GGA-PBEsol gives a sheet of Sn2SSe3 (remark: doubtful) a mean electron effective mass of 0.33 electron masses. DFT-LDA gives SnGe4STe4 (space group R3m) a mean electron effective mass of 0.26 electron masses.